{"formula": "K2CrH5", "sg": "#123", "xc": "DFT (r2SCAN)", "DOS effective mass m_d* of the conduction band [m0]": 2.5, "effective density of states at the conduction band edge at 300 K [cm^-3]": 1e+20, "gap to the next-higher conduction band in the same spin channel [eV]": 0.88, "hole effective mass [m0]": 39, "m_dh* [m0]": 17, "N_V (300 K) [cm^-3]": 1.7e+21}
{"formula": "MgMoRh6", "sg": "P4/mmm", "xc": "DFT (r2SCAN)", "optical reflectivity R at 450 nm [%]": 73, "optical reflectivity R at 550 nm [%]": 72, "optical reflectivity R at 633 nm [%]": 73, "optical reflectivity R at 650 nm [%]": 73}
{"formula": "C16H22N2", "sg": "#2", "xc": "r2SCAN+rVV10", "elastic stiffness constant C11 [GPa]": 23.2, "elastic stiffness constant C12 [GPa]": 14.7, "elastic stiffness constant C13 [GPa]": 8.1, "elastic stiffness constant C22 [GPa]": 24.4, "elastic stiffness constant C23 [GPa]": 4.5, "elastic stiffness constant C33 [GPa]": 20.5}
{"formula": "SrBeTh2N4", "sg": "#63", "xc": "r2SCAN shifted to the HSE06 gap", "RI (long-wavelength limit)": 2.49, "electronic contribution to the dielectric constant": 6.20, "refractive index at 589 nm": 2.64, "optical birefringence (λ → ∞)": 0.070, "optical anisotropy Δn (589 nm)": 0.120, "direct-transition absorption onset at α = 1 × 10⁴ cm⁻¹ [eV]": 2.71}
{"formula": "AuTaS2", "sg": "#187", "xc": "DFT (r2SCAN)", "compression modulus [GPa]": 122}
{"formula": "Zr6P2S", "sg": "#12", "xc": "DFT (r2SCAN)", "elastic stiffness constant C46 [GPa]": 13.7}
{"formula": "La2MnRh3Ge4", "sg": "#115", "xc": "DFT (r2SCAN)", "remark": "metallic, and in good metals electrons carry most of the heat", "K/μ": 1.86, "longitudinal wave velocity [km s⁻¹]": 4.91, "S-wave velocity V_S [km s⁻¹]": 2.75, "average sound velocity [km s⁻¹]": 3.06, "Debye temperature (Θ_D) [K]": 342, "theoretical minimum κ_L [W/m-K]": 0.82}
{"formula": "Li5AuO4", "sg": "C2/m", "xc": "DFT (r2SCAN)", "electron effective mass at 4° from [101] [m0]": 0.72, "electron effective mass along the b axis [m0]": 1.1, "electron effective mass at 4° from [10−1] [m0]": 7.1}
{"formula": "KAu(N3)4", "sg": "C2/c", "xc": "DFT (r2SCAN)", "G [GPa]": 5.2, "Young modulus [GPa]": 13.9, "Poisson's ratio σ": 0.35, "density [g cm⁻³]": 3.12, "bulk modulus (K) [GPa]": 13.5, "Ranganathan–Ostoja-Starzewski anisotropy index": 5.7}
{"formula": "MgCo3B2", "sg": "#191", "xc": "DFT (r2SCAN)", "imaginary part of the interband dielectric function at 0.5 eV": 51, "imaginary part of the interband dielectric function at 0.75 eV": 19, "imaginary part of the interband dielectric function at 1 eV": 21, "imaginary part of the interband dielectric function at 1.25 eV": 30, "imaginary part of the interband dielectric function at 1.5 eV": 22, "imaginary part of the interband dielectric function at 2 eV": 13}
{"formula": "C12H10N2O3", "sg": "P-1", "xc": "hybrid DFT (HSE06)", "theoretical VBM–CBM gap [eV]": 2.96}
{"formula": "SrNi2Ti2O7", "sg": "#42", "xc": "r2SCAN+U", "minimum Ti–O interatomic distance [Å]": 1.86, "minimum Ni–O interatomic distance [Å]": 2.02, "minimum Sr–O interatomic distance [Å]": 2.64}